| Compound | Case | Theory | Remark | Mean ICOHP of the intact back bonds to Mo before the modification (surface Mo bonded to 1 S of the added atoms) [eV] | Mean ICOHP of the intact back bonds to Mo after the modification (surface Mo bonded to 1 S of the added atoms) [eV] |
|---|---|---|---|---|---|
| initially unpassivated molybdenum (211) surface with sulfur adsorbed to an areal density of 1.0 atoms/nm² | periodic surface cell, 0.97 nm² in area | r2SCAN+rVV10 | from a provisional projection; r2SCAN+rVV10's magnetism here may be an artefact | -2.32 | -2.19 |